AgPd₂Y₄ (space group R3̄m, no. 166) by r2SCAN meta-GGA => per-atom electron population of the occupied Y(4d) states 2.0, barycentre of the filled part of the Y 4d band referenced to the Fermi energy -1.89 eV, per-atom electron population of the occupied Pd(4d) states 9.3, barycentre of the filled part of the Pd 4d band referenced to the Fermi energy -3.50 eV, per-atom electron population of the occupied Ag(4d) states 9.7, barycentre of the filled part of the Ag 4d band referenced to the Fermi energy -5.45 eV
Sr₃P₂ (space group P3̄m1, no. 164) by r²SCAN+rVV10 shifted to the HSE06 gap => calculated E_onset − E_g 0.50 eV, lowest photon energy with direct absorption coefficient α_dir ≥ 10 μm⁻¹ 2.21 eV, direct absorption coefficient at 589 nm 3.2 per μm, η_max of an ideal 0.5 μm thick solar cell (direct transitions only) 17.0 %
Ti5FeSb2 (space group I4/mcm) by r2SCAN meta-GGA => principal EFG component V_zz at the Fe site 0.07 ×10²¹ V/m², iron electric field gradient (EFG) asymmetry parameter 0.00, principal EFG component V_zz at the Sb site 12.7 ×10²¹ V/m², antimony electric field gradient (EFG) asymmetry parameter 0.93, Sb NQCC (absolute value) 167 MHz, highest NQR transition frequency for Sb 44.7 MHz
AuPt₄Ca (space group F4̄3m, no. 216) by r2SCAN meta-GGA => L* value 79, a* (CIELAB colour) -2, colour coordinate b* 1, C*_ab 2